Task: estimate the r2SCAN+rVV10 with HSE06 band edges result for the tetragonal InGaP2(001) [zincblende (100)]/trigonal CaZn2As2(10-11) heterointerface.
Answer: valence-band edge of the film above that of the substrate -0.659 eV and conduction-band edge of the film above that of the substrate -0.0925 eV

Task: estimate the r2SCAN+rVV10 result for hexagonal Mg(0001) on tetragonal La2Pd2O5(110) (remark: this method failed a lab check: work of separation).
Answer: work of separation 2.76 J/m^2

Task: estimate the r2SCAN+rVV10 result for orthorhombic Ni2Ge(001) on hexagonal La(0001).
Answer: work of separation 3.39 J/m^2, minimum interfacial distance 2.65 angstrom and work function of the film minus that of the substrate 1.44 eV

Task: estimate the r2SCAN+rVV10 result for a bilayer of PdAsSe.
Answer: out-of-plane interlayer stiffness 73.0 GPa/nm, shear stiffness Ks 14.8 GPa/nm and vertical gap between the layers' outermost atomic centres 2.52 angstrom

Task: estimate the r2SCAN+rVV10 with HSE06 band edges result for the trigonal PdTe2(0001)/tetragonal InPS4(100) interface (remark: this method failed a lab check: a barrier's change between two metals on one substrate).
Answer: n-type SBH 1.65 eV and p-type SBH 1.81 eV

Q: What does a dielectric-dependent hybrid + spin-orbit coupling give for a β-Al0.25Ga1.75O3/β-Al1.5Ga0.5O3 heterostructure, (010) orientation, at the in-plane lattice constant of β-Al0.25Ga1.75O3?
A: The conduction-band edge of the second layer above that of the first layer is 1.22 eV, the theoretical energy gap of the first layer is 5.31 eV and the theoretical energy gap of the second layer is 6.71 eV.

Q: What does r²SCAN give for NbO (space group Pm-3m)?
A: The formation enthalpy is -2.22 eV/atom.
In the lab, it shows a formation enthalpy of -412 kJ/mol (298 K).

Task: estimate the r2SCAN+rVV10 result for Pt2GdSi2 (space group P4/nmm, #129).
Answer: Wad on sapphire(0001) (r²SCAN+rVV10) 1.57 J/m^2, r2SCAN+rVV10 interface energy with α-Al₂O₃(0001) 2.19 J/m^2 and Wad/W_coh on α-Al2O3(0001) (r2SCAN+rVV10) 0.48

Task: estimate the r²SCAN result for Cu4La3Si4 (space group Immm, #71).
Answer: V/N 19.4 Å3/atom

Q: What does r2SCAN+rVV10 give for trigonal Te(10-10) on cubic KHgF3(100)?
A: The work of separation is 0.769 J/m^2, the minimum interfacial distance is 2.10 angstrom and the interface dipole is -0.541 eV.

Task: estimate the r²SCAN result for YFeSi (space group P4/nmm).
Answer: magnetic moment per atom 0.87 μ_B/atom

Q: What does r2SCAN with HSE06 band edges give for Al3Mo on amorphous SiO2 (remark: a learned potential made the glass; doubtful)?
A: The p-type SBH is 5.29 eV.

Task: estimate the r2SCAN+rVV10 result for P63/mmc Re(0001) on P-3m1 BaMg2Sb2(0001) (remark: this method failed a lab check: work of separation).
Answer: work of separation 2.13 J/m^2

Task: estimate the HSE06 + spin-orbit coupling result for Hg0.6875Cd0.0625Mg0.25S0.6875Te0.3125/Hg0.0625Zn0.9375Te on ZnTe(110).
Answer: conduction-band edge of the second layer above that of the first layer 1.54 eV, valence-band edge of the first layer above that of the second layer -0.467 eV, theoretical energy gap of the first layer 0.714 eV and theoretical energy gap of the second layer 1.78 eV

Q: What does r2SCAN+rVV10 with HSE06 band edges give for the cubic TiN(100)/cubic CdTe(100) interface (remark: this method failed a lab check: a barrier's change between two metals on one substrate)?
A: The n-type SBH is -0.160 eV and the p-type SBH is 1.45 eV.

Q: What does r2SCAN+rVV10 with HSE06 band edges give for the cubic PbSe(100)/cubic ZnAl2S4(100) heterointerface?
A: The valence-band edge of the film above that of the substrate is 2.02 eV and the conduction-band edge of the film above that of the substrate is -1.08 eV.

Task: estimate the r2SCAN+rVV10 result for Pm-3m Ti3AlN(100) on I-42d CuInTe2(001) (remark: this method failed a lab check: work of separation).
Answer: work of separation 1.89 J/m^2

Q: What does r2SCAN+rVV10 give for monoclinic HfZrO4(001) [ferroelectric hafnia (100)] on cubic Ca2Ta2O7(100)?
A: The minimum interfacial distance is 2.02 angstrom and the interface dipole is -0.838 eV.

Task: estimate the r2SCAN+rVV10 result for cubic Co2MnSn(100) on cubic Cu(111), coincidence cell 4.
Answer: work of separation 3.41 J/m^2, minimum interfacial distance 2.38 angstrom and work function of the film minus that of the substrate -0.666 eV

Task: estimate the r2SCAN+rVV10 result for orthorhombic InGaN2(110) [wurtzite (10-10)] on tetragonal PtS(101).
Answer: work of separation 1.57 J/m^2, minimum interfacial distance 1.71 angstrom and interface dipole -0.826 eV

Task: estimate the r2SCAN+rVV10 with HSE06 band edges result for a Pt3Sn(111) coating on SnO2(100).
Answer: n-type SBH 0.286 eV

Task: estimate the r2SCAN+rVV10 result for cubic AuZn(110) on cubic NiSi2(110).
Answer: work of separation 2.12 J/m^2, minimum interfacial distance 2.50 angstrom and work function of the film minus that of the substrate 0.281 eV

Q: What does r2SCAN+rVV10 with HSE06 band edges give for Fm-3m NaH(100) on Pm-3m SrTiO3(100)?
A: The valence-band edge of the film above that of the substrate is 0.0100 eV and the conduction-band edge of the film above that of the substrate is 1.57 eV.

Q: What does r2SCAN+rVV10 give for cubic CuBr(110) on cubic ZnCr2O4(110), coincidence cell 2?
A: The work of separation is 1.39 J/m^2, the minimum interfacial distance is 1.82 angstrom and the interface dipole is 0.140 eV.

Q: What does r2SCAN+rVV10 give for hexagonal ScB2(10-11) on orthorhombic AuSn4(010)?
A: The work of separation is 1.75 J/m^2, the minimum interfacial distance is 2.34 angstrom and the work function of the film minus that of the substrate is -0.575 eV.

Task: estimate the r2SCAN+rVV10 with HSE06 band edges result for the cubic Cu(100)/cubic SrTe(100) interface (remark: this method failed a lab check: a barrier's change between two metals on one substrate).
Answer: n-type SBH 0.580 eV and p-type SBH 1.62 eV

Task: estimate the r2SCAN+rVV10 result for tetragonal In(101) on hexagonal Mg(0001).
Answer: work of separation 1.09 J/m^2, minimum interfacial distance 2.92 angstrom and work function of the film minus that of the substrate 0.121 eV

Task: estimate the r2SCAN+rVV10 result for R-3m RbLuSe2(10-11) on P4/nmm LaOCl(001), fit 2.
Answer: work of separation 0.263 J/m^2, minimum interfacial distance 2.92 angstrom and interface dipole -1.11 eV

Task: estimate the r2SCAN+rVV10 result for hexagonal Li3P(0001) on orthorhombic GeS(100).
Answer: work of separation 0.530 J/m^2, minimum interfacial distance 2.36 angstrom and interface dipole -1.85 eV

Task: estimate the r2SCAN+rVV10 result for orthorhombic PtF4(010) on hexagonal BeO(0001)A.
Answer: work of separation 2.44 J/m^2, minimum interfacial distance 1.55 angstrom and interface dipole 3.94 eV

Q: What does r2SCAN+rVV10 give for tetragonal Ba2ZnN2(001) on cubic Si(100)?
A: The minimum interfacial distance is 1.64 angstrom and the interface dipole is -3.04 eV.

Task: estimate the r2SCAN+rVV10 result for a TiN(001) coating on Hf-terminated SrHfO3(101).
Answer: interfacial distance 2.11 angstrom